Computed values

At the PBE level, TiSi (space group Cmmm) shows a lowest zone-center optical phonon frequency (negative if imaginary) of 122.8 1/cm.
At the r2SCAN level, ScVMo2 (space group P2/m) shows a lowest zone-center optical phonon frequency (negative if imaginary) of 114.2 1/cm.